First-principles data

When TiPtSi (space group Pnma) is calculated with DFT (r2SCAN), the formation energy from the elements is -1.07 eV per atom.